Simulation summary

IrAu5 [C2/m] was studied in GGA-PBEsol, where its computed E_g equals 0.00 eV. AlAsS2 [P2/c] was studied in OFR2, where its electronic DOS in a window of about ±0.2 eV centered on the Fermi energy equals 0.166 states/eV per atom. BaAgSbO4 [P-42c] was studied in r²SCAN (remark: doubtful), where its directional harmonic mean hole mass ⟨1/m_h*⟩⁻¹ equals 2.471 m₀. BiInAs2 [R3m] was studied in HSE (remark: doubtful: it includes the strain energy of another functional's geometry), where its formation enthalpy equals 0.06 eV per atom. VTe2 [R3m] (at 0.5 GPa) was studied in MS-B86bl, where its magnetization M equals 0.33 Bohr magnetons per atom. CdSnGePAs [P1] was studied in RPA@r2SCAN, where its formation enthalpy equals -0.03 eV per atom. Ag2VPO6 [C2/m] ((100) biaxial strain, ε = -1%) was studied in HSE, where its computed E_g equals 3.37 eV. CaLaAlSn [Amm2] (on the lattice of CaLaGaSn) was studied in AM05, where its electronic DOS in a window of about ±0.2 eV centered on the Fermi energy equals 0.586 states/eV per atom and its average Fermi velocity equals 2.986 10⁵ m/s.